Computed values

* α-cristobalite SiO2(101) with 4.9 single silanols per nm², band of the O-H stretch of OH bonded to Hf (2 modes per cell) at the reacting site before the step O-Hf(NEtMe)(OH)2* + H2O → O-Hf(OH)3* + HNEtMe (earlier: Hf(NEtMe)4 binds at O-H and loses NEtMe as HNEtMe, then H2O replaces the grafted group's NEtMe with OH, releasing HNEtMe (twice)), 1.6 nm² cell: GGA-PBEsol (remark: such values missed their lab check in r2SCAN+rVV10) harmonic vibrational frequency (intensity-weighted average) 3738 cm⁻¹
* hydroxylated m-HfO2(-111) surface (OH coverage: 2.3 nm⁻² terminal, 2.3 nm⁻² bridging), band of the Hf-O stretch of O bonded to two Hf and Ru (mixed with the antisymmetric Hf-O stretch of O bonded to three Hf and Ru; Ru-O stretch of O bonded to two Hf and Ru; the higher in wavenumber of 2 such; one mode per cell) at the reacting site after the step O-H* + RuCp2 → O-Ru(C5H5)* + CpH, 1.3 nm² surface cell: rev-vdW-DF2 (remark: such values missed their lab check in r2SCAN+rVV10; the product may have lower forms; less sure, as it couples to atoms that were held) harmonic normal-mode frequency 563 cm⁻¹
* HfZrO4 (hafnium zirconium oxide) (Pc), C–Ga complex (CO–GaHf), polar orthorhombic phase, Hf and Zr in alternate (001) planes, charge +3, at a 3-fold site of O, C1 symmetry, local vibrational mode: the 2nd highest of 4: PBEsol at r2SCAN's lattice (remark: its lab check passed, but had no case like this; the structure may be metastable in r2SCAN) mode frequency (harmonic) 943 cm⁻¹
* OH-functionalized Si(111) surface with one group bonded to each top-layer Si, band of the Si-O stretch of O bonded to Mo and Si (mixed with the Mo-O stretch of O bonded to Mo and Si; motion of the slab's own bonds; one mode per cell) at the reacting site after the step O-H* + MoO2Cl2 → O-MoO2Cl* + HCl, 1.2 nm² surface cell: GGA-PBEsol (remark: an idealized termination; the product may have lower forms) harmonic normal-mode frequency 492 cm⁻¹
* (10-10) face of AlN whose topmost Al atoms each carry one OH and whose topmost N atoms each carry one H, band of the bend of OH bonded to Al (mixed with the Al-O stretch of OH bonded to Al; one mode per cell) at the reacting site after the step O-H* + Hf(NMe2)4 → O-Hf(NMe2)3* + HNMe2, 0.9 nm² surface cell: GGA-PBEsol (remark: the product may have lower forms) harmonic normal-mode frequency 692 cm⁻¹
* baddeleyite (ZrO2), Si–Si complex (SiZr–SiZr), charge 0, C1 symmetry, local vibrational mode: the highest of 3: PBEsol at r2SCAN's lattice (remark: its lab check passed, but had no case like this) harmonic vibrational frequency (72-site supercell, single k-point) 892 cm⁻¹
* β-Si3N4(0001) with 6.0 NH2 and 6.0 NH per nm², band of the Si-N stretch of NH2 bonded to Si (one mode per cell) at the reacting site after the step N-H* + N-HfCl3* → (N)2HfCl2* + HCl (earlier: HfCl4 binds at N-H and loses Cl as HCl), 1.5 nm² cell: rev-vdW-DF2 (remark: such values missed their lab check in r2SCAN+rVV10; the product may have lower forms) harmonic normal-mode frequency 879 cm⁻¹
* cubic CdTe, Cl–Na complex (ClTe–NaCd), charge 0, C3v symmetry, local vibrational mode: the 2nd highest of 2, 2-fold degenerate: RPBE at r2SCAN's lattice (remark: the cell may be too small; may lie within the host's longitudinal optical band) harmonic vibrational frequency (64-site supercell, single k-point) 163 cm⁻¹
* bare amorphous InGaZnO4, band of the antisymmetric Al-C stretch of CH3 bonded to Al (mixed with the skeletal bend at Al bonded to two C and two O; one mode per cell) at the reacting site before the step AlMe2* → AlMe* + Me* (earlier: AlMe3 monomer dissociates at its bond to Me), 1.2 nm² surface cell: GGA-PBEsol (remark: such values missed their lab check in r2SCAN+rVV10; one small patch, and a learned potential made the glass) harmonic normal-mode frequency 653 cm⁻¹
* A-type La2O3, C dopant on a La site (CLa), charge +1, at a 4-fold site of O, 4-fold site of O and a 4-fold site of O, C1 symmetry, local vibrational mode: the highest of 6: HSE06 at r2SCAN's lattice (remark: its lab check passed, but had no case like this; the structure may be metastable in r2SCAN) mode frequency (harmonic) 1407 cm⁻¹
* wurtzite GaN (P6_3mc), Zn–F complex (Zn_Ga–F_i), charge 0, C1 symmetry, local vibrational mode: the 2nd highest of 2, mainly a stretch of Zn-F, in a phonon gap: RPBE at r2SCAN's lattice (remark: its lab check passed, but had no case like this; the structure may be metastable in r2SCAN) harmonic vibrational frequency (72-site supercell, single k-point) 385 cm⁻¹
* bixbyite In2O3 (Ia-3), interstitial F, charge -1, C3 symmetry, local vibrational mode: the highest of 2, mostly of atoms other than the defect's F, 2-fold degenerate: RPBE at r2SCAN's lattice (remark: its lab check passed, but had no case like this; may lie within the host's longitudinal optical band) harmonic vibrational frequency (80-site supercell, single k-point) 667 cm⁻¹
* bare Ru(0001) surface, band of the symmetric Ru-O stretch of O bonded to three Ru (one mode per cell) at the reacting site after the step OMe* → O* + CH3* (earlier: OMe is adsorbed alone), 1.0 nm² surface cell: rev-vdW-DF2 (remark: such values missed their lab check in r2SCAN+rVV10; the product may have lower forms) harmonic normal-mode frequency 508 cm⁻¹
* bare W(110) surface, band of the rock of CH3 bonded to Si (mixed with the rock of CH3 bonded to Si and W; the lower in wavenumber of 2 such; one mode per cell) at the reacting site after the step SiMe3(NMe2) → SiMe3* + NMe2*, 1.1 nm² surface cell: rev-vdW-DF2 (remark: such values missed their lab check in r2SCAN+rVV10; the product may have lower forms) harmonic normal-mode frequency 709 cm⁻¹
* clean Ge(100)-p(2×2) with buckled dimers, band of the C-H stretch of CH3 bonded to N (the higher in wavenumber of 2 such; 2 modes per cell) at the reacting site after the step SiMe3(NMe2) → SiMe3* + NMe2*, 1.3 nm² surface cell: r2SCAN+rVV10 (remark: the product may have lower forms) harmonic vibrational frequency (intensity-weighted average) 2996 cm⁻¹, Morse estimate of the anharmonic vibrational wave number 2867 cm⁻¹, harmonic frequency of the deuterated isotopologue (D replacing H) 2211 cm⁻¹
* bare Rh(111) surface, band of the Mo-F stretch of F bonded to Mo and Rh (mixed with the skeletal bend at Rh bonded to F and 9 Rh; the lower in wavenumber of 2 such; one mode per cell) at the reacting site after the step MoF6 → MoF5* + F*, 1.0 nm² surface cell: GGA-PBEsol (remark: such values missed their lab check in r2SCAN+rVV10; the product may have lower forms) harmonic normal-mode frequency 385 cm⁻¹
* hydroxylated α-Al2O3(0001) surface with 15.3 bridging OH groups per nm², band of the O-H stretch of hydrogen-bonded OH bonded to two Al (the lower in wavenumber of 2 such; 3 modes per cell) at the reacting site before the step O-SiMe3* + ZnEt2 → O-ZnEt* + SiMe3Et (earlier: SiMe3(NMe2) binds at O-H and loses NMe2 as HNMe2), 1.4 nm² surface cell: r2SCAN+rVV10 (remark: such values missed their lab check in r2SCAN+rVV10) harmonic vibrational frequency (intensity-weighted average) 3589 cm⁻¹, harmonic frequency of the deuterated isotopologue (D replacing H) 2613 cm⁻¹
* BN (F-43m), Mg on B's site next to interstitial H, charge -2, Cs symmetry, local vibrational mode: the 2nd highest of 3, a bend or wag of H across its bond to B: r2SCAN meta-GGA mode frequency (harmonic) 2144 cm⁻¹, harmonic LVM frequency ω after D-for-H substitution at the defect 1553 cm⁻¹
* rutile SnO2 (P42/mnm), N on O's site next to a vacancy of O, charge +1, Cs but nearly C2v symmetry, local vibrational mode: the only one: r2SCAN meta-GGA (remark: its lab check passed, but had no case like this) mode frequency (harmonic) 830 cm⁻¹, ν̃_harm (¹⁴N → ¹⁵N at the defect's N) 805 cm⁻¹
* rock-salt MgO, B–B complex (BMg–BMg), charge +2, Ci symmetry, local vibrational mode: the 2nd highest of 8, shared by the defect's B and B: r2SCAN meta-GGA (remark: its lab check passed, but had no case like this) mode frequency (harmonic) 1211 cm⁻¹, harmonic frequency with both ¹¹B atoms of the defect replaced by ¹⁰B 1255 cm⁻¹
* bare Mo(110) surface, band of the in-plane vibration of H bonded to three Mo (mixed with the up-and-down vibration of H bonded to three Mo; the higher in wavenumber of 2 such; one mode per cell) at the reacting site after the step H2O → OH* + H* (H2O dissociates at a bond to H), 1.1 nm² surface cell: GGA-PBEsol (remark: such values missed their lab check in r2SCAN+rVV10; the product may have lower forms) harmonic normal-mode frequency 819 cm⁻¹
* 3C-SiC, Al–B complex (AlSi–BSi), 3C polytype, charge -1, Cs symmetry, local vibrational mode: the highest of 2, mainly a stretch of C-B, in a phonon gap: RPBE at r2SCAN's lattice (remark: its lab check passed, but had no case like this) mode frequency (harmonic) 708 cm⁻¹
* wurtzite ZnO, Al–Na complex (AlZn–NaZn), charge 0, C1 symmetry, local vibrational mode: the 2nd highest of 7, mainly a stretch of O-Al: r2SCAN meta-GGA (remark: its lab check passed, but had no case like this) mode frequency (harmonic) 692 cm⁻¹, harmonic vibrational frequency with ¹⁸O substituted for ¹⁶O at an O site 1.79 Å from the defect Al atom 683 cm⁻¹
* zinc-blende GaAs, Mg–Li complex (Mg_Ga–Li_i), charge 0, C2v symmetry, local vibrational mode: the 4th highest of 6: r2SCAN meta-GGA mode frequency (harmonic) 350 cm⁻¹, ω_harm (⁶Li substituted for ⁷Li at the defect Li) 351 cm⁻¹, harmonic wavenumber ν̃ of the ²⁶Mg-labelled defect (²⁶Mg replacing ²⁴Mg) 340 cm⁻¹